sodium calcium aluminum arsenide Na₃Ca₃AlAs₄ (P6₃mc) by r²SCAN+rVV10 => shear modulus 24 GPa, Young's modulus 60 GPa
BiSbTe₃ (011̄8) surface (R3m) by r²SCAN+rVV10 => surface energy 0.35 J/m²
terbium chromium carbide Tb₂Cr₂C₃ (C2/m) by DFT-r2SCAN => bulk modulus 155 GPa
iron tin germanide Fe₃SnGe₂ (P6/mmm) by r²SCAN+DMFT at 600 K with a fixed double counting, paramagnetic => paramagnet's gap by DMFT 0.0 eV, largest instantaneous local moment along one axis by DMFT 1.99 μB, paramagnet's largest lasting local moment along one axis by DMFT 1.10 μB